a-GeS$_2$, reaction Ge-S + HCl → Ge-Cl + H-S of one molecule with one Ge-S bond, at one 2.22 Å bond picked as typical, with the attacked Ge bonded to 4 S, and the leaving S to 2 Ge at an angle of 106° to the bond, at the transition state by r²SCAN+rVV10 (remark: a learned potential made the glass) -> imaginary frequency (rest of the glass fixed) 412 1/cm, Ge–S distance for the scissile bond (attacked to departing atom) 2.37 angstrom, Ge–Cl distance (attacked atom to the molecule's Cl) 2.71 angstrom, Cl–H distance (Cl from the molecule, H the transferred atom) 1.84 angstrom, r(leaving S···transferred H) 1.44 angstrom